r²SCAN run on SrAl₂S₄ (space group C2/c) finished: net magnetization = 0.00 μB/atom
r²SCAN run on Cu₃As₅TeO₁₈ (space group P321) finished: crystallographic density Dx = 5.83 g/cm3, energy above the lowest-energy combination of other phases = 30 meV atom⁻¹, cohesive energy = 4.04 eV per atom, DOS at the Fermi level = 0.31 per eV per atom
r2SCAN+rVV10 run on Mg₂AsCl(101) slab (space group I4̄2d) finished: γ_surf = 0.36 J/m^2
r²SCAN run on MgSnP2 (space group I-42d), interstitial H finished: binding energy of a single interstitial H atom = -1.42 eV, partial atomic volume of a single added H atom = 9.1 Å3, change in total cell magnetisation on addition of one hydrogen atom = 1 Bohr magnetons
r²SCAN run on Sc6In2N5 (space group P63/mmc) finished: formation energy from the elements = -1.75 eV per atom
PBEsol run on ScIn₃S₆ (space group R3) finished: formation energy from the elements = -0.90 eV per atom
r2SCAN+rVV10 run on NaHoGe₂Te₄ (space group R3m) finished: volume per atom = 29.0 Å³ per atom
r²SCAN run on Mo₆ZnGa₃N₂ (space group R32) finished: crystallographic density Dx = 9.26 g/cm3, energy above the lowest-energy combination of other phases = 123 meV atom⁻¹, cohesive energy = 4.64 eV per atom, DOS at the Fermi level = 0.71 per eV per atom
r²SCAN run on Ba₇LaMnNb₁₅O₄₈ (space group P1), neutral O vacancy defect, O-rich regime finished: ΔEf = 2.92 eV
r²SCAN run on MnPd12Au8In3 (space group P3m1) (remark: the magnetic order is undecided) finished: net magnetization = 0.20 μB/atom
r2SCAN+rVV10 run on ZnReSbO7 (space group P-3) finished: shear elastic modulus = 31 GPa, Young's modulus E = 79 GPa
r²SCAN run on Zr₄W₃Re₅ (space group Pm) finished: volume per atom = 17.8 Å³ per atom